Computed values

bare monoclinic HfO2(001), surface Hf atom (bonded to 6 O, and to N of the adsorbate; 1.0 Å below the adsorbate-free surface's top heavy atom) beside intact adsorbed N2H4, coverage 0.95 per nm² by r²SCAN ΔSCF on r²SCAN+rVV10 geometries (remark: its lab check passed, but had no case like this; the surface is metastable, as it has a lower form; less sure for a transition metal in a compound) => Hf 4f7/2 core-level shift with respect to the substrate line 0.10 eV, initial-state part of BE(Hf 4f7/2) − BE(substrate Hf 4f7/2) -0.03 eV, final-state (screening) contribution to the Hf 4f7/2 binding energy shift from the substrate line 0.13 eV